First-principles data

* (111)-oriented L12 TmPt$_3$ surface, film thickness 4.7 Å: GGA-PBEsol spin polarization P close to the Fermi level -63.45 %, largest on-site spin moment 1.511 μB
* Pd4Ge4Se3S (P1): PET-OMat-S (machine-learned potential) transverse wave speed c$_T$ in a polycrystalline solid 2.425 km s⁻¹, Debye temperature from elastic constants 303.7 K
* Pb3O4 (Pbam), Bi substituting for Pb (site 1 of 2), 1 in 12: DD-r2SCANH (remark: doubtful: a hybrid seldom loses a moment, so this one has probably kept a false state from its start) calculated widest gap in the density of states around E$_F$ 0.870 eV, calculated E$_{gap}$ (HOMO-LUMO) 0.000 eV, net μ$_{spin}$ per cell 0.000 μB, largest on-site spin moment 0.000 μB [measured: undoped Pb3O4 (red lead, P42/mbc): band gap 2.14 eV]
* Sc5Sn3 (P63/mcm), neutral H interstitial, 32-atom cell, Sn-rich: PET-MAD-S 1.6 (machine-learned potential) formation energy -0.55 eV